First-principles data

near-interface Ga dangling bond with three N back-bonds at SiO₂ on both polar faces of Al₀.₂₅Ga₀.₇₅N, 0.6 Å into the Al0.25Ga0.75N from interface 1, the metal face, (0001), of Al0.25Ga0.75N against SiO2, total charge 0, reaction: among the atoms of Ga• + NH3, a step that breaks N-H and forms Ga-H
functional: LC-ωPBE
remark: one path at one site in one model; not checked against measurements
EIS relative to neutral DB + NH₃(g): -1.21 eV
energy of the final state with respect to the neutral dangling bond plus free NH₃: 0.17 eV